Calculated properties

Q: What does r2SCAN+rVV10 give for rhombohedral SrLaPS (R3m)?
A: The shear modulus is 39.7 GPa, the Young's modulus is 98.2 GPa, the Poisson ratio is 0.24, the density is 4.33 g/cm³, the hydrostatic bulk modulus is 62.1 GPa and the universal anisotropy index is 0.43.

Q: What does r²SCAN give for tetragonal Sc4TiPd5 (P4/mmm)?
A: The shear modulus is 34.3 GPa, the Young's modulus is 94.5 GPa, the Poisson ratio is 0.38, the density is 7.23 g/cm³, the hydrostatic bulk modulus is 126 GPa and the universal anisotropy index is 0.50.

Task: estimate the r²SCAN result for tetragonal CaPdBN (P4/nmm).
Answer: shear modulus 65.3 GPa, Young's modulus 168 GPa, Poisson ratio 0.28, density 5.28 g/cm³, hydrostatic bulk modulus 127 GPa and universal anisotropy index 0.34

Q: What does r²SCAN give for hexagonal MgNi3Rh3P4 (P-6m2)?
A: The shear modulus is 64.0 GPa, the Young's modulus is 174 GPa, the Poisson ratio is 0.36, the density is 7.49 g/cm³, the hydrostatic bulk modulus is 202 GPa and the universal anisotropy index is 0.11.

Q: What does r2SCAN+rVV10 give for rhombohedral GeI2 (R-3m)?
A: The shear modulus is 9.9 GPa, the Young's modulus is 25.0 GPa, the Poisson ratio is 0.27, the density is 5.06 g/cm³, the hydrostatic bulk modulus is 17.1 GPa and the universal anisotropy index is 1.2.

Task: estimate the r²SCAN result for orthorhombic Ti2RuPt5 (Pbam).
Answer: shear modulus 138 GPa, Young's modulus 353 GPa, Poisson ratio 0.28, density 16.4 g/cm³, hydrostatic bulk modulus 263 GPa and universal anisotropy index 0.25

Q: What does r²SCAN give for cubic Hf6AuSn (Pm-3)?
A: The shear modulus is 72.9 GPa, the Young's modulus is 183 GPa, the Poisson ratio is 0.26, the density is 13.8 g/cm³, the hydrostatic bulk modulus is 125 GPa and the universal anisotropy index is 0.32.

Task: estimate the r²SCAN result for rhombohedral Ir3Ga4 (R-3m).
Answer: shear modulus 61.8 GPa, Young's modulus 168 GPa, Poisson ratio 0.36, density 13.5 g/cm³, hydrostatic bulk modulus 201 GPa and universal anisotropy index 0.43